Q: What does HSE06 ΔSCF on r2SCAN+rVV10 geometries give for a Hf atom (in Br3Hf; bonded to 3 Br, and to 3 O of the surface) of the adsorbed product of the step O-H* + HfBr4 → O-HfBr3* + HBr on hydroxylated m-HfO2(-111) with terminal and bridging OH coverages of 2.3 and 2.3 nm⁻² (adsorbed at an areal density of 0.76/nm²) (remark: its lab check passed, but had no case like this; the product may have lower forms; less sure for a transition metal in a compound)?
A: The Hf 4f7/2 binding energy shift relative to the substrate peak is 0.55 eV.